crystal; system; theory; remark; base-10 logarithm of the ZPE-inclusive rate prefactor in s⁻¹ at 25 °C; common logarithm of the rate constant in s⁻¹ at T = 400 °C, given a molecule neighboring the bond; log₁₀ k_eff (effective rate per bond in s⁻¹, equilibrium with 1 bar gas, 400 °C); base-10 logarithm of the ZPE-inclusive rate prefactor in s⁻¹ at 400 °C; common logarithm of the rate constant in s⁻¹ at T = 900 °C, given a molecule neighboring the bond; log₁₀ k_eff (effective rate per bond in s⁻¹, equilibrium with 1 bar gas, 900 °C)
borophosphosilicate glass with three B and two P to 14 Si (modelled as Si28B6P4O75); reaction Si-O + HBr → Si-Br + H-O of one molecule with one Si-O bond, at one 1.63 Å bond picked as typical, with the attacked Si bonded to 4 O, and the leaving O to 2 Si at an angle of 141° to the bond; transition-state theory on r2SCAN+rVV10; "not checked against measurements; the glass is a bond-switching model; no tunnelling or back reaction"; 11.7; -1.7; -8.9; 11.9; 4.1; -3.0